DFT results

monolayer GeSe on Rh(111) | r²SCAN+rVV10 with HSE06 band edges (remark: the sheet didn't stay whole; this method failed a lab check: a barrier's change between two contacts, against spectra) | electron injection barrier 0.790 eV | hole injection barrier 1.08 eV
monolayer HfS2 on Fe(110) | r²SCAN+rVV10 with HSE06 band edges (remark: this method failed a lab check: a barrier's change between two contacts, against spectra) | electron injection barrier 0.341 eV | hole injection barrier 1.71 eV
TiO2(100) (P4_2/mnm) covered by orthorhombic V2B3(010) | r²SCAN+rVV10 with HSE06 band edges (remark: this method failed a lab check: a barrier's change between two metals on one substrate) | electron injection barrier 0.480 eV | hole injection barrier 2.90 eV
Fm-3m Al(100) on Pa-3 RuTe2(110), fit 3 | r²SCAN+rVV10 with HSE06 band edges (remark: this method failed a lab check: a barrier's change between two metals on one substrate) | electron injection barrier -0.357 eV | hole injection barrier 1.06 eV
tetragonal MgGeP2(001) covered by tetragonal TiAlN2(001) [rock salt (100)] | r²SCAN+rVV10 with HSE06 band edges (remark: this method failed a lab check: a barrier's change between two metals on one substrate) | electron injection barrier 1.38 eV | hole injection barrier 0.705 eV
P-3m1 PtTe2(0001) on Pnma LaAsTe(100) | r²SCAN+rVV10 with HSE06 band edges (remark: this method failed a lab check: a barrier's change between two metals on one substrate) | electron injection barrier 0.438 eV
hexagonal BaAgP(11-20) covered by orthorhombic ZrSi2(001), fit 4 | r²SCAN+rVV10 with HSE06 band edges (remark: this method failed a lab check: a barrier's change between two metals on one substrate) | electron injection barrier 0.0915 eV | hole injection barrier 0.643 eV
Ni(111)/CaCO3(10−14) | r²SCAN+rVV10 with HSE06 band edges | electron injection barrier 3.90 eV
Pm-3m LaCd(100) on P63mc InN(10-10) | r²SCAN+rVV10 with HSE06 band edges (remark: this method failed a lab check: a barrier's change between two metals on one substrate) | electron injection barrier -0.909 eV | hole injection barrier 1.59 eV
interface between Ti and CdS(0001) | r²SCAN with HSE06 band edges (remark: this method failed a lab check: a barrier's change between two contacts on one III–V crystal; this method failed a lab check: a barrier's change between two nitrides or other such compounds on Si or Ge) | electron injection barrier -0.375 eV | hole injection barrier 2.54 eV; vs expt.: Ti on CdS: Schottky barrier for electrons = 0.84 eV (300 K, n-type; average where reported values spread)
I4/mmm Y2BiO2(103) on P21/c Pb2O3(10-1) | r²SCAN+rVV10 with HSE06 band edges (remark: this method failed a lab check: a barrier's change between two metals on one substrate) | electron injection barrier 0.184 eV | hole injection barrier 1.80 eV
Im-3m Cr(100) on Pm-3m SrZrO3(100) | r²SCAN+rVV10 with HSE06 band edges (remark: this method failed a lab check: a barrier's change between two metals on one substrate) | electron injection barrier 0.720 eV | hole injection barrier 4.13 eV
Fm-3m Al(111) on P63/mmc MnTe(0001), fit 2 | r²SCAN+rVV10 with HSE06 band edges (remark: this method failed a lab check: a barrier's change between two metals on one substrate) | electron injection barrier 0.567 eV | hole injection barrier 0.498 eV
Pd(001)/CaMoO4(001) | r²SCAN+rVV10 with HSE06 band edges | electron injection barrier 1.12 eV
hexagonal MoTe2(0001) covered by cubic Cu(110), fit 2 | r²SCAN+rVV10 with HSE06 band edges (remark: this method failed a lab check: a barrier's change between two metals on one substrate) | electron injection barrier 0.278 eV | hole injection barrier 0.931 eV
P-6m2 MoP(10-10) on I-4 ZnGa2S4(100) | r²SCAN+rVV10 with HSE06 band edges (remark: this method failed a lab check: a barrier's change between two metals on one substrate) | electron injection barrier 1.67 eV | hole injection barrier 1.90 eV